Compound  Case  Theory  Remark  Smallest pseudocubic lattice constant [angstrom]  Intermediate axis length of the pseudocubic unit cell [angstrom]  Largest of the three pseudocubic cell lengths [angstrom]
antipolar Pbca phase of ZrO2 with 6.25% Ce substitution on the cation sublattice  stress-free, one quasi-random Zr30Ce2O64 cell  r²SCAN+rVV10  -  5.061  5.110  5.277
non-polar orthorhombic (Pbcn) HfO2 with Mg on 3.12% of the cation sites and compensating vacancies on 1.56% of the O sites  stress-free, one quasi-random Hf31MgO63 cell  r²SCAN+rVV10  not checked against measurements  4.905  5.204  5.697
scandium-doped tetragonal HfO2 (P42/nmc), 6.25% of cation sites, with O vacancies on 1.56% (compensating) plus 3.12% (uncompensated) of O sites  stress-free, one quasi-random Hf30Sc2O61 cell  PBEsol  not checked against measurements; the tetragonal cell is distorted, and is tetragonal only on average  5.040  5.081  5.129
non-polar orthorhombic (Pbcn) HfO2 with Y on 6.25% of the cation sites and compensating vacancies on 1.56% of the O sites, with the dopants filling adjacent cation planes in turn, normal to the polar phase's b axis  stress-free, Hf30Y2O63 cell  r²SCAN  -  4.937  5.240  5.746
Nd-doped monoclinic ZrO2 (P21/c) with Nd on 18.8% of cation sites and charge-compensating vacancies on 4.69% of O sites  stress-free, one quasi-random Zr26Nd6O61 cell  LDA  not checked against measurements  5.173  5.223  5.285
Al-doped polar orthorhombic HfO2 (Pca2₁) with Al on 6.25% of cation sites and charge-compensating vacancies on 1.56% of O sites  clamped to the polar phase's (001) plane at +3% biaxial strain, in its own lowest orientation, one quasi-random Hf30Al2O63 cell  PBEsol  not checked against measurements  4.915  5.148  5.375
P21/c monoclinic phase of HfO2 with Ti dopants occupying 12.5% of cation sites  clamped to the polar phase's (001) plane at 0% biaxial strain, in its own lowest orientation, one quasi-random Hf28Ti4O64 cell  PBEsol  not checked against measurements  4.977  5.208  5.229
nitrogen-substituted ZrO2 in the antipolar orthorhombic Pbca structure (3.12% of anion sites substituted, compensating vacancies on 1.56% of oxygen sites)  stress-free, Zr32O61N2 cell  r²SCAN+rVV10  not checked against measurements  5.039  5.105  5.257
monoclinic P21/c HfO2 co-doped with Al (6.25%) and V (6.25%) on the cation sublattice  stress-free, one quasi-random Hf28Al2V2O64 cell  HSE06  not checked against measurements  5.093  5.103  5.326
tetragonal (P42/nmc) HfO2 with Ce on 12.5% of the cation sites, with the dopants filling adjacent cation planes in turn, normal to the polar phase's c axis  stress-free, Hf28Ce4O64 cell  r²SCAN+rVV10  the tetragonal cell is distorted, and is tetragonal only on average  5.123  5.136  5.160
P21/c monoclinic phase of Hf0.5Zr0.5O2 with Ti dopants occupying 6.25% of cation sites  clamped to the polar phase's (111) plane at -1% biaxial strain, in its own lowest orientation, one quasi-random Hf15Zr15Ti2O64 cell  PBEsol  not checked against measurements; the monoclinic phase is strongly distorted  5.039  5.146  5.360
Ga-doped monoclinic Hf0.5Zr0.5O2 (P21/c) with Ga on 6.25% of cation sites and charge-compensating vacancies on 1.56% of O sites  clamped to the polar phase's (001) plane at -3% biaxial strain, in its own lowest orientation, one quasi-random Hf15Zr15Ga2O63 cell  PBEsol  not checked against measurements  4.872  5.078  5.399
antipolar Pbca phase of ZrO2 with 9.38% Ce substitution on the cation sublattice  stress-free, one quasi-random Zr29Ce3O64 cell  r²SCAN+rVV10  -  5.075  5.125  5.284
monoclinic P21/c HfO2 co-doped with La (6.25%) and Nb (6.25%) on the cation sublattice  clamped to the polar phase's (001) plane at +2% biaxial strain, in its own lowest orientation, one quasi-random Hf28La2Nb2O64 cell  r²SCAN+rVV10  not checked against measurements  5.146  5.160  5.362
antipolar orthorhombic (Pbca) Hf0.5Zr0.5O2 with W on 12.5% of the cation sites and charge-compensating vacancies on 6.25% of the cation sites  stress-free, one quasi-random Zr14Hf12W4O64 cell  PBEsol  not checked against measurements  4.983  5.041  5.225
P21/c monoclinic phase of HfO2 with Te dopants occupying 12.5% of cation sites  stress-free, one quasi-random Hf28Te4O64 cell  HSE06  not checked against measurements  5.169  5.182  5.364
Mg-doped monoclinic Hf0.5Zr0.5O2 (P21/c) with Mg on 3.12% of cation sites and charge-compensating vacancies on 1.56% of O sites  clamped to the polar phase's (111) plane at +2% biaxial strain, in its own lowest orientation, one quasi-random Zr16Hf15MgO63 cell  PBEsol  not checked against measurements  4.950  5.104  5.315
Sn-doped t-HfO2 (P42/nmc, 37.5% Sn on cation sites)  stress-free, one quasi-random Hf20Sn12O64 cell  HSE06  not checked against measurements; the tetragonal cell is distorted, and is tetragonal only on average  5.039  5.087  5.321
orthorhombic antipolar HfO2 (space group No. 61, Pbca) containing scandium on 6.25% and tantalum on 6.25% of its cation sites  stress-free, one quasi-random Hf28Sc2Ta2O64 cell  r²SCAN+rVV10  not checked against measurements  4.979  5.039  5.209
HfO2 in the orthorhombic Pbcn structure with 37.5% Ge substitution on the cation sublattice  stress-free, one quasi-random Hf20Ge12O64 cell  PBEsol  not checked against measurements  4.814  4.973  5.393
monoclinic Hf0.5Zr0.5O2 (P21/c)  clamped to the polar phase's (011) plane at 0% biaxial strain, in its own lowest orientation, one quasi-random Hf16Zr16O64 cell  r²SCAN  not checked against measurements  5.109  5.267  5.418
strontium-doped HfO2, antipolar orthorhombic phase (Pbca), 3.12% of cation sites doped, 1.56% of oxygen sites vacant as compensation  clamped to the polar phase's (001) plane at +1% biaxial strain, in its own lowest orientation, one quasi-random Hf31SrO63 cell  r²SCAN+rVV10  not checked against measurements  4.973  5.073  5.296
tetragonal (P42/nmc) Hf0.5Zr0.5O2 with Ge on 6.25% of the cation sites  clamped to the polar phase's (111) plane at 0% biaxial strain, in its own lowest orientation, one quasi-random Hf15Zr15Ge2O64 cell  r²SCAN  not checked against measurements; the tetragonal cell is distorted, and is tetragonal only on average  5.056  5.083  5.260
Ti-doped t-Hf0.5Zr0.5O2 (P42/nmc, 3.12% Ti on cation sites)  stress-free, one quasi-random Zr16Hf15TiO64 cell  LDA  not checked against measurements  5.013  5.016  5.101